Compound  Space group  System  Method  Remark  Result
FePtNi₂  Pmmm, #47  -  LDA (VWN)  -  density of states within about 0.2 eV of the Fermi level 1.142 states/eV per atom; mean Fermi velocity 2.559 10⁵ m/s; spin polarisation near the Fermi level -48.77 %; largest spin moment on one atom 2.757 μB
YCl  R-3m, #166  atomically thin sheet, 2 layers thick  LDA (VWN)  -  density of states within about 0.2 eV of the Fermi level 1.745 states/eV per atom
Co  -  thin (111)-oriented layer, ~10 Å thick  GGA-PBE  doubtful: a missing or small moment may come from starting with too little spin, or none  density of states within about 0.2 eV of the Fermi level 2.564 states/eV per atom
PtPdGeSi  P21/m  (010) surface, 5.4 Å film  r2SCAN meta-GGA  -  density of states within about 0.2 eV of the Fermi level 0.450 states/eV per atom
LiYAlSi₂  Imm2, #44  (100) facet, 8.1 Å slab  GGA-PBEsol  doubtful  density of states within about 0.2 eV of the Fermi level 0.316 states/eV per atom
face-centered cubic Ir  -  -  BLYP  -  density of states within about 0.2 eV of the Fermi level 0.984 states/eV per atom; mean Fermi velocity 7.553 10⁵ m/s
Sr₂FeO₄  I4/mmm, #139  (001) facet, 12.4 Å slab  GGA-PBE  doubtful  density of states within about 0.2 eV of the Fermi level 0.239 states/eV per atom; spin polarisation near the Fermi level -40.60 %
TiNiSi2  Pmmn  (100) surface, 7.7 Å film  GGA-PBEsol  -  density of states within about 0.2 eV of the Fermi level 0.549 states/eV per atom
Pt₂GeSi  Pmma, #51  (100) facet, 4.9 Å slab  optB88-vdW  -  density of states within about 0.2 eV of the Fermi level 0.177 states/eV per atom
TiPt  -  (100) film, about 9 Å thick, with Pd for the outermost Pt  GGA-PBE  -  density of states within about 0.2 eV of the Fermi level 1.270 states/eV per atom
WGeSi  I4mm, #107  (110) facet, 6.9 Å slab  PW91  -  density of states within about 0.2 eV of the Fermi level 0.623 states/eV per atom
LiHg₃  -  thin (0001)-oriented layer, thickness ≈ 7 Å, Zn substituted for the outermost Hg  DFT-LDA  doubtful  density of states within about 0.2 eV of the Fermi level 0.468 states/eV per atom
Ag₃Sn  -  thin (100)-oriented layer, ~7 Å thick  GGA-PBE  doubtful  density of states within about 0.2 eV of the Fermi level 0.325 states/eV per atom
NiSi2  Fm-3m  (110) surface, 7.6 Å film  GGA-PBE  -  density of states within about 0.2 eV of the Fermi level 0.265 states/eV per atom
ScSb  -  thin (001)-oriented layer, ~12 Å thick  LDA (VWN)  -  density of states within about 0.2 eV of the Fermi level 0.188 states/eV per atom
rhombohedral Bi  R-3m, #166  (0001) facet, 15.5 Å slab  PBEsol+D3(BJ)  -  density of states within about 0.2 eV of the Fermi level 0.150 states/eV per atom
TiZrN2  P4/mmm  (110) surface, 11.0 Å film  GGA-PBEsol  -  density of states within about 0.2 eV of the Fermi level 0.432 states/eV per atom
NiAg  R-3m  (10-10) surface, 4.7 Å film  GGA-PBEsol  -  density of states within about 0.2 eV of the Fermi level 1.388 states/eV per atom
Ti₂WGe₆  C222, #21  (001) facet, 13.4 Å slab  GGA-PBEsol  -  density of states within about 0.2 eV of the Fermi level 0.634 states/eV per atom
TaMo  Cmmm  (010) surface, 14.0 Å film  GGA-PBE  -  density of states within about 0.2 eV of the Fermi level 0.791 states/eV per atom
CoCuAl  P3m1  -  GGA-PBE  -  density of states within about 0.2 eV of the Fermi level 0.827 states/eV per atom; mean Fermi velocity 2.591 10⁵ m/s; spin polarisation near the Fermi level -49.39 %; shear modulus (Hill average) 55.00 GPa; Young's modulus (Hill average) 145.2 GPa; elastic constant C11 222.6 GPa
Mo  -  thin (110)-oriented layer, thickness ≈ 9 Å, W substituted for the outermost Mo  PW91  -  density of states within about 0.2 eV of the Fermi level 0.769 states/eV per atom
TaSi₂  -  thin (0001)-oriented layer, thickness ≈ 11 Å, Ti substituted for the outermost Ta  GGA-PBE  -  density of states within about 0.2 eV of the Fermi level 0.750 states/eV per atom
In  -  (001) film, about 13 Å thick  WC  doubtful  density of states within about 0.2 eV of the Fermi level 0.383 states/eV per atom